LDA predicts that HfO2:(Al,F) in the polar Pca2₁ phase, 3.12% cation-site Al and 1.56% anion-site F (fully relaxed, single Hf31AlO63F SQS) has a mean static permittivity (at fixed strain) of 21.0, a static permittivity along the long axis a (at fixed strain) of 18.6, a static permittivity along b (at fixed strain) of 23.1 and a static permittivity along the polar axis c (at fixed strain) of 21.2.
optB88-vdW//rev-vdW-DF2 predicts that the reaction CH2CHC* → CHCHC* + H* on Ni/Si-terminated NiSi(010) (axes b < a < c) (remark: the same calculation in rev-vdW-DF2 missed its lab check) has an activation barrier from the adsorbed reactant of 1.36 eV.
LAK on r2SCAN geometries gives an In atom (bonded to 6 O; 3.97 Å from the defect) at an O vacancy holding two H (charge 0; as two H on metals; the missing O was bonded to 3 In and 1 Ga; nearest metals In at 2.2 Å, In at 2.2 Å, In at 2.2 Å, Ga at 2.3 Å and In at 3.1 Å) in a-InGaZnO (In:Ga:Zn = 4:1:1) (remark: such values missed their lab check, which had only other elements; a learned potential made the glass; the sign means little, as η is near 1) a quadrupole coupling C_Q of ¹¹⁵In of 310 MHz.
scalar-relativistic ωB97M-V gives a free pair of neutral argon and scandium atoms (lowest electronic state found, relative to the separated-atom limit) (remark: not checked against measurements) an interaction energy (0.5 Å apart) of 851.2 eV, an interaction energy (0.6 Å apart) of 517.4 eV, an interaction energy (0.7 Å apart) of 330.9 eV, an interaction energy (0.8 Å apart) of 207.7 eV, an interaction energy (0.9 Å apart) of 131.5 eV and an interaction energy (1 Å apart) of 88.25 eV.
RPBE//rev-vdW-DF2 predicts that the reaction Al(N(CH3)2)2* + NiCl2* → Al(N(CH3)2)2Cl* + NiCl* on Al/Ni-terminated NiAl(110) (remark: this method puts whole depositions too far uphill) has a reaction energy (each species adsorbed separately) of -0.52 eV.
r2SCAN+rVV10 predicts that titanium-doped tetragonal-phase HfO2 (P42/nmc), doping level 18.8% of cation sites (fully relaxed, single Hf26Ti6O64 SQS) (remark: the tetragonal cell is distorted, and is tetragonal only on average; the cell is held, and may deform if free) has an effective polar phonon frequency of 211 cm-1.
LAK + Boltzmann transport with a constant mean free path predicts that AlCNb2 MAX phase in P6_3/mmc (relaxed using the r2SCAN functional) (remark: not checked against measurements) has a transverse orbital magnetoresistance Δρ/ρ (averaged over three axes, with field times mean free path at 100 T nm) of 0.73 %, a transverse orbital magnetoresistance Δρ/ρ (averaged over three axes, with field times mean free path at 1000 T nm) of 28 %, a longitudinal orbital magnetoresistance Δρ/ρ (averaged over three axes, with field times mean free path at 100 T nm) of 0.39 % and a longitudinal orbital magnetoresistance Δρ/ρ (averaged over three axes, with field times mean free path at 1000 T nm) of 11 %.
a mean-field microkinetic model on rev-vdW-DF2 (worse than guessing on published processes) gives thermal ALD of RhAl on Al/Rh-terminated RhAl(110) using Rh(CH2CHCH2)3, AlCl3 and H2 in sequence (doses: 10 Pa for 2 s then 100 Pa for 10 s then 100 Pa for 10 s, with 5 s purges) (remark: this model missed its lab check; the model has no sink for the precursor's carbon, so any that stays limits growth; rests on which adsorbates are assumed to crowd each other; the precursor may go on decomposing, so the real window may end far lower; the film may be impure) a lowest temperature of the ALD window (scanned from 50 to 400 °C) of 225 °C.
harmonic transition-state theory on RPBE//rev-vdW-DF2 predicts that the decomposition of surface-bound CH3CNHC to surface-bound CH3CNC and hydrogen adatom on Rh(111) has a log10 of the forward rate constant in s⁻¹ (200 °C) of -1.6, a log10 of the forward rate constant in s⁻¹ (300 °C) of 0.9, a log10 of the forward rate constant in s⁻¹ (400 °C) of 2.7 and a log10 of the backward rate constant in s⁻¹ (300 °C, per site at unit coverages) of 0.1.
HSE06-D3(BJ)//r2SCAN+rVV10 predicts that the etch step (*N)2(*NH)SiF + H2O(g) → (*N)(*NH)SiF(OH) + *NH (H2O breaking the Si-N back bond (to *N)) on β-Si3N4(0001) with surface group densities of 6.0 nm⁻² for OH and 6.0 nm⁻² for NH (1.50 nm² slab model) (remark: r2SCAN+rVV10 missed its lab check on barriers; a higher saddle may lie on the way; the saddle covers only a later part of the step; the saddle may be that of another motion; the surface is metastable, as it has a lower form) has an activation barrier (from the adsorbed state) of 1.88 eV and a transition-state energy (relative to the separated reactants) of 1.35 eV.
scalar-relativistic Hartree-Fock predicts that a free pair of neutral chromium and lead atoms (lowest electronic state found, relative to the separated-atom limit) (remark: not checked against measurements) has an interaction energy (0.7 Å apart) of 791.4 eV, an interaction energy (0.8 Å apart) of 474.0 eV and an interaction energy (0.9 Å apart) of 299.5 eV.
r2SCAN molecular dynamics gives a recoiling Si atom in SiC in P63mc (4H polytype, on one of the polytype's inequivalent sites, bonded to 4 C, 192-atom cell at 0 K, kicked about 3° off the line of one of its bonds, towards that neighbour, 3° from pointing at a bonded neighbour, 109° from the c axis, on a line that passes 0.1 Å from the C atom 1.9 Å ahead, one trajectory after a recoil of 22.6 eV) a time of the highest potential energy of 47.5 fs, a distance of the struck atom from its site (at the highest potential energy) of 0.80 Å, a closest C-C approach in the cell of 1.25 Å, a closest C-Si approach in the cell of 1.31 Å and a closest Si-Si approach in the cell of 2.19 Å.
scalar-relativistic r2SCAN predicts that a free pair of neutral strontium and lead atoms (lowest electronic state found, relative to the separated-atom limit) (remark: not checked against measurements) has an interaction energy (0.35 Å apart) of 10557.4 eV, an interaction energy (0.4 Å apart) of 7286.8 eV, an interaction energy (0.45 Å apart) of 5116.2 eV, an interaction energy (0.5 Å apart) of 3655.8 eV, an interaction energy (0.6 Å apart) of 2008.2 eV and an interaction energy (0.7 Å apart) of 1185.9 eV.
r2SCAN gives an O atom (bonded to 2 In and 1 Ga; to 2 In, 1 Ga and 1 Zn without the defect; 2.76 Å from the defect) at an O vacancy (charge 0; the missing O was bonded to 3 In and 1 Ga; nearest metals Ga at 1.8 Å, In at 2.0 Å, In at 2.4 Å, In at 2.5 Å and Ga at 3.5 Å) in a-InGaZnO (In:Ga:Zn = 2:1:2) (remark: not checked against measurements; a learned potential made the glass; with the core hole its sign may differ) an initial-state O 1s binding-energy shift (relative to its element's mean in the defect-free film) of -0.07 eV and an initial-state O 1s binding-energy shift (relative to the same atom without the defect) of -0.07 eV.
optB88-vdW//rev-vdW-DF2 gives the reaction Al(Cp)* → Al* + (Cp)* on Al-terminated Al3Ta(110) (remark: this method puts whole depositions too far uphill) a reaction energy (each species adsorbed separately) of -0.15 eV.
r2SCAN-D4//PBE0-D3(BJ) gives the gas-phase reaction Pb(NEtMe)2 → PbH(NEtMe) + MeN=CHMe (remark: not checked against measurements) a reaction enthalpy at 298 K of 89.5 kJ/mol.
transition-state theory with Eckart tunneling on r2SCAN-D4//ωB97X-D3(BJ) gives the gas-phase reaction Hf(CH3)2Cp2 + Si(OH)2(OSiH3)2 → Hf(OSi(OH)(OSiH3)2)(CH3)Cp2 + CH4 (second reactant: a molecular model of a geminal silanol; surface modeled: silica) (remark: not checked against measurements) a log10 of the rate constant in cm³ molecule⁻¹ s⁻¹ (100 °C, high-pressure limit) of -17.8, a log10 of the rate constant in cm³ molecule⁻¹ s⁻¹ (200 °C, high-pressure limit) of -17.9, a log10 of the rate constant in cm³ molecule⁻¹ s⁻¹ (300 °C, high-pressure limit) of -18.0 and a log10 of the rate constant in cm³ molecule⁻¹ s⁻¹ (400 °C, high-pressure limit) of -18.0.
r2SCAN+rVV10 predicts that the reaction ZrCl3* + F* → Zr vacancy + ZrFCl3(g) at a top Zr atom (originally bonded to 6 F) on beta-ZrF4 (100) (A = 1.54 nm² per surface cell) (remark: not checked against measurements; a state may be metastable) has a desorption energy of the etch product of 2.85 eV.
harmonic transition-state theory on optB88-vdW//rev-vdW-DF2 gives the reaction MoCp2* + O* → Mo(Cp)* + cyclo[CH(O)CHCHCHCH]* on Mo(111) (remark: the same calculation in rev-vdW-DF2 missed its lab check on barriers; only an estimate, as no saddle converged) a log10 of the forward rate constant in s⁻¹ (200 °C, per site at unit coverages) of -9.4, a log10 of the forward rate constant in s⁻¹ (300 °C, per site at unit coverages) of -5.6, a log10 of the forward rate constant in s⁻¹ (400 °C, per site at unit coverages) of -2.8 and a log10 of the backward rate constant in s⁻¹ (300 °C, per site at unit coverages) of 1.2.
transition-state theory on r2SCAN+rVV10 predicts that MoCl5 adsorbed on a full inhibitor layer of acetylacetone (enol) (bound by Hacac → C5H7O2* + ½ H2; 2.7 per nm²) on bare Co(0001) (1.47 nm² cell, gas at 10 Pa) (remark: not checked against measurements; each molecule is taken to wait as the bound ion; the adsorbed precursor is ionized, so this holds only at about one per cell; the inhibitors move aside, over an unknown barrier; with estimated vibrations) has a log10 of the equilibrium fractional coverage by the intact molecule, ignoring reactions (400 °C) of 0.0.
LDA on PBEsol geometries predicts that C randomly substituted for N in tantalum nitride (TaN) in P-6m2 (c = 5.9/100 per lattice site, or 12% relative to N sites only) has a density of states at the Fermi level of 0.31 states/(eV atom).
r2SCAN on HSE06 geometries gives the silicon-zinc pair (Si_Ga–Zn_Ga) in IGZO (InGaZnO4) in P2/m (Ga and Zn ordered in rows, charge +1, spin 1/2, about C1 symmetry, nucleus: Zn with 4 O at 1.94 to 1.99 Å, 2.5 Å from the atom with the most spin) (remark: the isotropic part lacks core polarization) an isotropic ⁶⁷Zn hyperfine coupling a of -21.3 MHz and an axial ⁶⁷Zn hyperfine coupling b (A∥ = a + 2b) of 4.38 MHz.
r2SCAN predicts that 1/3[-12-10](10-10) slip in titanium (Ti) in P6_3/mmc (3% out-of-plane tensile strain, with work against the resulting constant stress counted in the energy) has a slip vector length of 2.936 Å.
HSE06 gives cobalt substituting for gallium (Co_Ga) in wurtzite gallium nitride in P6_3mc (charge 0, spin 2, about Cs symmetry, nucleus: Ga with 4 N at 1.94 to 1.96 Å, 3.18 Å from the atom with the most spin, mean of 2 alike) (remark: the isotropic part lacks core polarization) a principal ⁶⁹Ga hyperfine value (smallest in size) of 0.68 MHz, a principal ⁶⁹Ga hyperfine value (middle in size) of -1.67 MHz and a principal ⁶⁹Ga hyperfine value (largest in size) of -2.53 MHz.
ωB97M-V//PBE0-D3(BJ) predicts that gaseous Al(OH) has a ground-state spin multiplicity of 1.
harmonic transition-state theory on r2SCAN+rVV10//rev-vdW-DF2 predicts that the surface reaction CH2CN(ads) + O(ads) → CHCN(ads) + OH(ads) on Ni(111) (remark: the same calculation in rev-vdW-DF2 missed its lab check on barriers) has a log10 of the forward rate constant in s⁻¹ (200 °C, per site at unit coverages) of 1.4, a log10 of the forward rate constant in s⁻¹ (300 °C, per site at unit coverages) of 3.4, a log10 of the forward rate constant in s⁻¹ (400 °C, per site at unit coverages) of 4.8 and a log10 of the backward rate constant in s⁻¹ (300 °C, per site at unit coverages) of 5.0.
ωB97X-D3(BJ) predicts that gaseous BFI⁻ (singlet, anion of: fluoroiodoboron) has a B-F distance of 1.299 Å, a B-I distance of 2.911 Å and a F-B-I angle of 96 degrees.
HSE06 gives interstitial O in zinc-blende BP in F-43m (neutral) (remark: from a small supercell, whose images affect the defect strongly) a distance from O to B (the nearest B) of 1.39 Å, a stretching force constant between O and B (the nearest B) of 28.6 eV/Å², a distance from O to P (the nearest P) of 1.53 Å, a stretching force constant between O and P (the nearest P) of 39.4 eV/Å², a distance from O to B (the 2nd nearest B) of 2.37 Å and a stretching force constant between O and B (the 2nd nearest B) of 4.2 eV/Å².
HSE06 ΔSCF on r2SCAN+rVV10 geometries gives a C atom (in C6H16NSi; bonded to H, N and 2 C; one of 2 alike) of reacted SiH3(NiPr2) (split into C6H16NSi (on O) and H (on Hf)) on pristine (-111) facet of m-HfO2 (adsorbed at an areal density of 0.76/nm²) (remark: not checked against measurements; other products may be lower) a core-level C 1s binding-energy shift (relative to C bonded to H, N and 2 C in gaseous SiH3(NiPr2)) of -0.25 eV.
r2SCAN predicts that the antiphase boundary on (1 0 0) with displacement vector 1/3[0 0 1] in C11b WSi2 has an excess volume per area of 0.12 Å, a shortest Si-Si distance of 2.54 Å, a shortest Si-W distance of 2.48 Å and a shortest W-W distance of 3.00 Å.
rev-vdW-DF2 gives conversion of surface-bound cyclo[C(CHCH)CH(O)CHCHCHCH] to cyclo[C(CHC)CH(O)CHCHCHCH] by O adatoms, with OH* as co-product, on Ru(10-11) a C-H distance in the transition state (breaking bond) of 1.39 Å, a H-O distance in the transition state (forming bond) of 1.24 Å, a magnitude of the transition state's imaginary frequency (rigid slab) of 1478 cm-1, a net Bader charge on the adsorbate in the transition state of -2.01 e and a zero-point correction to the forward barrier of -0.12 eV.
RPBE//rev-vdW-DF2 gives a layer of F adatoms on the Ni-terminated (100) face of delta-phase Ni2Si (axes b < a < c) (lateral cell area: 1.05 nm²) (remark: not checked against measurements) a mean formation energy per adsorbate (1.0 per nm², against F2(g)) of -3.28 eV and a mean formation energy per adsorbate (3.8 per nm², against F2(g)) of -3.24 eV.